DFT results

With r²SCAN+rVV10, we obtain for a surface Zr atom (bonded to 6 O, and to F of the adsorbate; 1.5 Å below the adsorbate-free surface's top heavy atom) beside reacted XeF2 (split into Xe (with no bond to the surface) and 2 × F (on Zr)) on hydroxylated (-111) surface of monoclinic ZrO2 with 4.5 bridging OH groups per nm² (adsorbed at an areal density of 0.75/nm²) (remark: other products may be lower) a Zr-O bond length (min) of 2.08 Å, a longest Zr-O bond distance of 2.35 Å and a Zr–F bond length to the adsorbate of 2.00 Å.